elementary step CNH₂* + * → NH₂* + C* on Ru(0001); harmonic transition-state theory on rev-vdW-DF2 (remark: this method missed its lab check on barriers); log10(k_f/s⁻¹) at 200 °C: -0.4; log10(k_f/s⁻¹) at 300 °C: 2.1; log10(k_f/s⁻¹) at 400 °C: 3.9; log10 k_b (s⁻¹ per site, unit coverages) at 300 °C: 0.8
SiH₂(a) → SiH(a) + H(a) on the Mo(111) facet; harmonic transition-state theory on optB88-vdW//rev-vdW-DF2 (remark: the same calculation in rev-vdW-DF2 missed its lab check on barriers); log10(k_f/s⁻¹) at 200 °C: 12.0; log10(k_f/s⁻¹) at 300 °C: 12.2; log10(k_f/s⁻¹) at 400 °C: 12.4; log10 k_b (s⁻¹ per site, unit coverages) at 300 °C: 8.9